Within HISS, C on Si's site near the interface of SiO2 on Si3N4 (1.8 Å into the amorphous SiO2 from interface 2, at a site bonded to 1 N + 3 O) (remark: one site in one model; one charge is only metastable; includes a wider rearrangement of the stack; its depth differs with its charge; the same calculation in HSE06 missed its lab check) is found to have a trap energy ET − EV for the 0/-1 transition, with respect to the a-Si3N4 valence band of 6.19 eV.